Calculated properties

Compound; Space group; System; Method; Remark; ΔE_sub [eV]
rhombohedral In2Sc3Y2N7; R3m; hafnium atom occupying a scandium lattice site (site 3 of 3), substituted fraction x = 1/9; r²SCAN+SOC; doubtful: it includes the strain energy of another functional's geometry; 0.1
ZrSiS; P4/nmm; As substituting for Si, 1 in 8; SCAN; doubtful: it includes the strain energy of another functional's geometry; 0.1
monoclinic CdCu2GeSe2Te2; C2; silicon atom occupying a germanium lattice site, substituted fraction x = 1/4; DFT-PBEsol; -; -0.2
monoclinic TiZrMg2N4; P2/m; scandium atom occupying a zirconium lattice site, substituted fraction x = 1/4; DFT-PBEsol; -; 1.0
ScMn4Al8; C2/m; Tl substituting for Al (12-fold site), 1 in 16; optPBE-vdW; -; 2.5
BaMgCu2; P63/mmc; Ag substituting for Cu, 1 in 16; DFT-PBEsol; -; -0.3
V5As3; C2/c; Si substituting for As (next to 2 As and 8 V), 1 in 12; DFT-HSE06; -; -1.1
orthorhombic Ga3Au4La2Si; C222; cadmium atom occupying a gold lattice site (site 1 of 3), substituted fraction x = 1/12; DFT-PBEsol; doubtful: it relaxed to a cell whose proportions differ from the given one's by over 8%; 0.5
Li2BaCd2Ge2; R-3m; In substituting for Ge, 1 in 8; MS-B86bl; doubtful: it includes the strain energy of another functional's geometry; 0.5
hexagonal PtLuAs; P63/mmc; aluminum atom occupying a platinum lattice site, substituted fraction x = 1/12; DFT-HSE06; -; 1.3
orthorhombic InPd3; Pmmn; mercury atom occupying an indium lattice site, substituted fraction x = 1/8; PET-MAD-S 1.6 (machine-learned potential); -; 1.2
monoclinic IrTi2Ge2; C2/m; arsenic atom occupying a germanium lattice site (4-fold site), substituted fraction x = 1/12; DFT-HSE06; -; 0.1